Q: What does r2SCAN on HSE06 geometries give for a zinc–oxygen divacancy (V$_{\mathrm{Zn}}$–V$_{\mathrm{O}}$) in InGaZnO$_{4}$ (indium gallium zinc oxide) in P2/m, no. 10 (Ga and Zn ordered in rows, charge +1, spin 1/2, on the O site with 2 Ga and 2 Zn at a mean 1.99 Å, about C1 symmetry, nucleus: O with 1 Zn at 2.03 Å and 3 In at 2.13 to 2.17 Å, 2.73 Å from the atom with the most spin) (remark: in a test radical the isotropic part was over 25% off the all-electron value)?
A: The isotropic part of the ¹⁷O hyperfine tensor is -4.32 MHz and the ¹⁷O dipolar hyperfine coupling T (A∥ = a$_{iso}$ + 2T) is -12.4 MHz.